DFT results

1. cubic LaMgAgIn in F4̄3m: r2SCAN ħω_p 4.67 eV, root-mean-square Fermi velocity 7.22 ×10⁵ m/s, product of electrical resistivity ρ and carrier mean free path λ 16.5 ×10⁻¹⁶ Ω m²
2. orthorhombic Sr₂AuGe₃ in Fmmm: r2SCAN ħω_p 1.93 eV, root-mean-square Fermi velocity 5.34 ×10⁵ m/s, product of electrical resistivity ρ and carrier mean free path λ 72.7 ×10⁻¹⁶ Ω m², plasma frequency along the direction where it is lowest 1.40 eV, largest principal plasma frequency 2.27 eV, ρ × λ (best axis) 55.6 ×10⁻¹⁶ Ω m²